Computed values

HSE06 gives tetragonal NiOsSc2 (space group P4/mmm) a bulk modulus K of 137 GPa.

WC predicts that RbLi3Al4H4 (space group Pm) has a calculated E_g^dir of 0.495 eV.

PET-OMat-S (machine-learned potential) gives monoclinic Ni3Fe4Mn (space group C2) (remark: without LO-TO splitting) a highest optical phonon frequency at Γ of 282 cm-1.

mBJ gives rhombohedral In2ZnGeO6 (space group R3) ([0001] axis strained uniaxially by -2.4%) a calculated band gap of 3.47 eV.